Calculated properties

A neutral C vacancy in Ti2VC [P63/mmc] (32-atom cell, from the pure elements) was studied in PET-MAD-S 1.6 (machine-learned potential), where its formation energy equals 2.3 eV. Within SOGGA, neutral Zn on the Ag site in monoclinic Ag2Zn3Al2 [#12] (28-atom cell, from the pure elements) (remark: doubtful: it includes the strain energy of another functional's geometry) is found to have a formation energy of 0.2 eV. Within PBEsol, a neutral Ge-on-V antisite in TaVGe [P4/nmm] (24-atom cell, from the pure elements) is found to have a formation energy of 1.3 eV. A neutral Ca vacancy defect in tetragonal Ca2Ni4InSi3 [#115] (30-atom cell, from the pure elements) was studied in r²SCAN, where its formation energy equals 3.6 eV. A neutral S vacancy defect in orthorhombic Cd3STe2 [#44] (30-atom cell, from the pure elements) was studied in PET-OMat-S+D3(BJ) (machine-learned potential), where its formation energy equals 2.6 eV. Within PBEsol, a neutral Cu vacancy (7-fold site) in AgCu8Se6 [R-3] (30-atom cell, from the pure elements) is found to have a formation energy of 0.1 eV. A neutral Bi vacancy in Ti6Bi2As [P31m] (27-atom cell, from the pure elements) was studied in r²SCAN, where its formation energy equals 3.0 eV. Within HSE06, a neutral N vacancy defect (site 1 of 5) in trigonal InGa5N5Sb [#156] (36-atom cell, from the pure elements) (remark: doubtful: it includes the strain energy of another functional's geometry) is found to have a formation energy of 2.5 eV. Within r²SCAN, a neutral Ac vacancy defect in monoclinic K2AcLaS4 [#10] (32-atom cell, from the pure elements) is found to have a formation energy of 10.9 eV. Within r²SCAN, neutral H in an interstitial position in hexagonal CrCo3 [#194] (24-atom cell, Co-rich) (remark: doubtful) is found to have a formation energy of -5.3 eV. Neutral Bi on the Sn site (site 1 of 2) in monoclinic LiSn2BiSe4 [#10] (32-atom cell, from the pure elements) was studied in r²SCAN, where its formation energy equals 0.5 eV. A neutral Te vacancy (site 2 of 2) in PdTe2 [Pnma] (24-atom cell, Te-rich) was studied in r²SCAN, where its formation energy equals 1.1 eV. A neutral Ta-on-Nb antisite (site 2 of 3) in TaNb3N4 [Amm2] (24-atom cell, from the pure elements) was studied in HSE06 (remark: doubtful: it includes the strain energy of another functional's geometry), where its formation energy equals 0.0 eV. Within r²SCAN, a neutral Se vacancy defect (next to 1 Cd and 3 Mg) in rhombohedral MgCd2Zn2Se5 [#160] (40-atom cell, from the pure elements) is found to have a formation energy of 3.8 eV. Within PBEsol, neutral Ca on the Mg site in tetragonal CaMg2Cu4 [#139] (28-atom cell, from the pure elements) is found to have a formation energy of 0.7 eV. Within GAM, a neutral Ca vacancy defect in tetragonal BaCaTa2O6 [#123] (40-atom cell, from the pure elements) (remark: doubtful: it includes the strain energy of another functional's geometry) is found to have a formation energy of -0.7 eV. A neutral Rh vacancy defect in tetragonal TiRh4Al3 [#123] (32-atom cell, from the pure elements) was studied in HSE06 (remark: doubtful: it includes the strain energy of another functional's geometry), where its formation energy equals 2.0 eV. A neutral Ti vacancy (site 2 of 4) in Ti6InBi [Amm2] (32-atom cell, from the pure elements) was studied in r²SCAN, where its formation energy equals 1.4 eV. A neutral Al vacancy (site 4 of 4) in In2Al4PSb5 [P1] (24-atom cell, from the pure elements) was studied in PBEsol (remark: doubtful), where its formation energy equals 2.8 eV. Within r²SCAN, a neutral Yb vacancy defect in C15 YbPt2 (24-atom cell, Yb-rich) (remark: doubtful) is found to have a formation energy of 2.7 eV. Neutral Ga on the Ba site in orthorhombic Ba2Pt4Ga3Sb [#21] (30-atom cell, from the pure elements) was studied in HSE06 (remark: doubtful: it includes the strain energy of another functional's geometry), where its formation energy equals 3.2 eV. A neutral Ba vacancy defect (12-fold site) in tetragonal BaGa [#139] (64-atom cell, Ba-rich) was studied in MACE-MPA-0 (machine-learned potential), where its formation energy equals 1.3 eV. A neutral Sb-on-As antisite (site 1 of 4) in Al7As4Sb3 [Cm] (28-atom cell, from the pure elements) was studied in PBEsol, where its formation energy equals 0.6 eV. Within PET-MAD-S 1.6 (machine-learned potential), a neutral Ag vacancy defect (next to 6 Ag, 5 Au and 1 Pt) in triclinic PtAu3Ag4 [#2] (32-atom cell, from the pure elements) is found to have a formation energy of 0.7 eV.